Computed values

Within PBEsol, a neutral Ti antisite on the Fe site (Ti_Fe) (site 3 of 4) in Ti-Fe-Pt compound Ti₃Fe₈Pt [P3m1, #156] (36-atom cell, from the pure elements) is found to have an E_form of 0.22 eV.
Within r2SCAN+rVV10, a neutral O monovacancy (V_O) (next to 2 Ta) in barium iron tantalum oxide Ba₃FeTa₂O₉ [P3̄m1, #164] (30-atom cell, from the pure elements) (remark: doubtful: it includes the strain energy of another functional's geometry) is found to have an E_form of 6.69 eV.
Within r²SCAN, a neutral In vacancy (8-fold site) in Au4In2Sb [P21/m] (28-atom cell, from the pure elements) is found to have an E_form of 1.10 eV.
Within r2SCAN+D3(BJ), a neutral H interstitial in CdAs2 [P41212] (24-atom cell, As-rich) (remark: doubtful: it includes the strain energy of another functional's geometry) is found to have an E_form of 1.31 eV.
Within r2SCAN+SOC, a neutral Hf interstitial in Hf5Pt3 [P63/mcm] (32-atom cell, Hf-rich) (remark: doubtful: it includes the strain energy of another functional's geometry) is found to have an E_form of 3.39 eV.
Within MS-B86bl, a neutral Mg antisite on the La site (Mg_La) in ordered Mg₀.₅Zn₀.₅La [Fm3̄m, #225] (32-atom cell, from the pure elements) is found to have an E_form of 0.59 eV.
A neutral Sn monovacancy (V_Sn) (site 3 of 8) in Sn₈Ge₂S₉Se [P1, #1] (40-atom cell, from the pure elements) was studied in PET-OMAD-S (machine-learned potential), where its E_form equals 0.45 eV.
A neutral B monovacancy (V_B) (site 2 of 3) in congolite (Fe-Cl boracite) (48-atom cell, from the pure elements) was studied in HSE06 (remark: doubtful: it includes the strain energy of another functional's geometry), where its E_form equals 8.49 eV.
Within HSE06+D3(BJ), a neutral Se self-interstitial (Seᵢ) in Ti₂Sn₂SSe₇ [P3m1, #156] (36-atom cell, from the pure elements) (remark: doubtful: it includes the strain energy of another functional's geometry) is found to have an E_form of 1.49 eV.
Within r2SCAN-L, a neutral Mg antisite on the Co site (Mg_Co) in Mg-Co-Al compound Mg₂CoAl₃ [P6₃/mmc, #194] (36-atom cell, from the pure elements) (remark: doubtful: it includes the strain energy of another functional's geometry) is found to have an E_form of 1.29 eV.
Within N12, a neutral Te vacancy (site 1 of 4) in Cd6SSeTe4 [P3m1] (36-atom cell, from the pure elements) (remark: doubtful: it includes the strain energy of another functional's geometry) is found to have an E_form of 2.57 eV.
Within r²SCAN, a neutral Y monovacancy (V_Y) (site 2 of 3) in yttrium zirconium nitride Y₅Zr₃N₈ [R3̄m, #166] (32-atom cell, from the pure elements) is found to have an E_form of 4.70 eV.
A neutral Cu monovacancy (V_Cu) in barium ruthenium copper oxide Ba₃RuCu₂O₉ [P3̄m1, #164] (30-atom cell, from the pure elements) was studied in r2SCAN+rVV10 (remark: doubtful: the cells may be in different spin or electronic states, so their differences needn't come from the stated change), where its E_form equals 3.25 eV.
A neutral Ir monovacancy (V_Ir) (site 2 of 3) in Ir-Rh-Al compound Ir₃RhAl₆ [P3m1, #156] (30-atom cell, from the pure elements) was studied in r²SCAN, where its E_form equals 1.79 eV.
Within r²SCAN, a neutral Ti vacancy in ZrTi2AgN [P4/mmm] (30-atom cell, from the pure elements) is found to have an E_form of 2.11 eV.
Within PET-OMat-S (machine-learned potential), a neutral Cu interstitial in Mg14CuAl [P-6m2] (48-atom cell, from the pure elements) is found to have an E_form of 0.23 eV.
A neutral Au-on-Nb antisite in NbRuAu [Cmcm] (36-atom cell, from the pure elements) was studied in PBEsol, where its E_form equals 0.90 eV.
Within BEEF-vdW, a neutral Ca self-interstitial (Caᵢ) in Ca-Au-In-Ga compound Ca₂Au₃InGa₄ [P4̄m2, #115] (30-atom cell, from the pure elements) (remark: doubtful: it includes the strain energy of another functional's geometry) is found to have an E_form of 1.59 eV.
A neutral Si vacancy (next to 4 Si) in Ge5Si5C2 [P3m1] (36-atom cell, from the pure elements) was studied in r²SCAN (remark: doubtful), where its E_form equals 2.71 eV.
Within PET-MAD-S 1.6 (machine-learned potential), a neutral Ru monovacancy (V_Ru) (site 3 of 3) in Ru-Ir-Cu-Al compound Ru₃IrCu₂Al₆ [P4mm, #99] (48-atom cell, from the pure elements) is found to have an E_form of 1.51 eV.
Within PBEsol, a neutral In self-interstitial (Inᵢ) in gold indium antimonide Au₃In₄Sb₂ [P3m1, #156] (36-atom cell, from the pure elements) (remark: doubtful: the cell, or its vacuum, may be too small for this result) is found to have an E_form of 1.42 eV.
A neutral Al vacancy in Heusler HfCu2Al [Fm-3m] (32-atom cell, from the pure elements) was studied in HSE06 (remark: doubtful: it includes the strain energy of another functional's geometry), where its E_form equals 3.21 eV.
Within LDA, a neutral Sr self-interstitial (Srᵢ) in Sr-Ca-Pd compound SrCa₈Pd₆ [R3̄, #148] (30-atom cell, from the pure elements) (remark: doubtful: it includes the strain energy of another functional's geometry) is found to have an E_form of -0.55 eV.
Within r2SCAN+D3(BJ), a neutral As monovacancy (V_As) (6-fold site) in calcium palladium arsenide CaPd₆As₄ [P6̄m2, #187] (33-atom cell, from the pure elements) (remark: doubtful: it includes the strain energy of another functional's geometry) is found to have an E_form of 1.60 eV.
A neutral interstitial H atom (Hᵢ) in gallium aluminum antimonide Ga₅AlSb₆ [Pmm2, #25] (24-atom cell, from the pure elements) was studied in r²SCAN, where its E_form equals 1.58 eV.
Within SevenNet-l3i5 (machine-learned potential), a neutral Sb monovacancy (V_Sb) in lanthanum tin antimonide La₆SnSb [P4/mmm, #123] (32-atom cell, from the pure elements) is found to have an E_form of 2.89 eV.
A neutral Pt vacancy (12-fold site) in CaMg2Pt9 [R-3m] (36-atom cell, from the pure elements) was studied in r²SCAN, where its E_form equals 0.62 eV.
Within HSE06+D3(BJ), a neutral Te monovacancy (V_Te) (5-fold site) in β-tellurium(I) iodide [C2/m, #12] (24-atom cell, I-rich) (remark: doubtful: it includes the strain energy of another functional's geometry) is found to have an E_form of 1.31 eV.
A neutral O vacancy (site 2 of 4) in Cu2ZnO4 [R3m] (28-atom cell, from the pure elements) was studied in GAM (remark: doubtful: it includes the strain energy of another functional's geometry), where its E_form equals -0.33 eV.
A neutral Cu monovacancy (V_Cu) in LuScCu₂O₂Se₂ [P4mm, #99] (32-atom cell, from the pure elements) was studied in PBEsol, where its E_form equals 0.00 eV.
A neutral Y-on-Mg antisite in MgY2N [P63/mmc] (32-atom cell, from the pure elements) was studied in r2SCAN-L (remark: doubtful: it includes the strain energy of another functional's geometry), where its E_form equals -0.12 eV.
A neutral Pt vacancy in CoPtNi2 [P4/mmm] (32-atom cell, from the pure elements) was studied in r²SCAN, where its E_form equals 2.63 eV.